kaolinite H$_4$Al$_2$Si$_2$O$_9$, two-dimensional (2D) nanosheet, 1-layer; rev-vdW-DF2 (remark: doubtful); ionization energy 8.44 eV
La$_8$AuZn$_2$ (C2/m); GGA-PBEsol; density of states within about 0.4 eV of the Fermi level 1.135 states/eV per atom; shear modulus (Hill average) 12.17 GPa; Young's modulus (Hill average) 33.14 GPa; Poisson's ratio (Hill average) 0.362; longitudinal speed of sound in a polycrystal 2.754 km/s; transverse speed of sound in a polycrystal 1.281 km/s
half-Heusler VCoGe; GGA-PBEsol; birefringence (extraordinary less ordinary index) 0.000
α-WO$_3$(101) surface (P4/ncc), d$_{slab}$ = 6.6 Å; HSE; calculated smallest direct gap 3.688 eV; vs experimental value: bulk WO3 (P21/c): smallest direct gap = 3.5 eV (direct optical gap, photoelectrochemical)
W$_2$MoVTe$_8$ (P3m1), neutral tungsten-site vacancy (v$_{W}$) (site 1 of 2), vs. pure elements, 36 atoms/cell; r2SCAN+rVV10; formation energy 3.17 eV
NaHgF$_3$(11$\bar{2}$0) surface (R3c), d$_{slab}$ = 5.9 Å; HSE; electron affinity 4.12 eV
Nb$_6$Mo$_5$Pt(001) surface (Immm), d$_{slab}$ = 20.3 Å; GGA-PBEsol; density of states within about 0.2 eV of the Fermi level 0.702 states/eV per atom
MgCd$_2$S$_3$ (Cm), neutral sulfur-site vacancy (VS) (site 3 of 6), cell size N$_{atoms}$ = 36; HSE; calculated widest gap near the Fermi level 2.870 eV; calculated gap between filled and empty levels 2.870 eV
FeCo$_5$Ni$_{12}$ (Cmmm); GGA-PBEsol; bulk modulus 232 GPa
Ta$_5$BGe$_3$ (P6$_3$/mcm), neutral tantalum-site vacancy (VTa) (17-fold site), vs. pure elements, 36 atoms/cell; SOGGA (remark: doubtful: it includes the strain energy of another functional's geometry); formation energy 2.66 eV
ordered Zn$_{0.5}$Hg$_{0.5}$Pb$_4$Se$_4$Te (Amm2); PET-OMAD-S (machine-learned potential); highest zone-centre vibration of the computed cell 204.6 cm⁻¹
GeSi$_3$C$_3$Sn(010) surface (Amm2), d$_{slab}$ = 13.8 Å; r2SCAN+SOC; surface energy 1.54 J/m2